Calculated properties

## trigonal Mo2 S1 Se3 (P3m1, No. 156)
DFT-LDA results
remark: doubtful: it includes the strain energy of another functional's geometry
formation energy: -0.82 eV atom⁻¹

## tetragonal Co2 Fe3 Mn1 (P4/mmm, No. 123)
optB88-vdW results
remark: doubtful: it includes the strain energy of another functional's geometry
formation energy: 0.03 eV atom⁻¹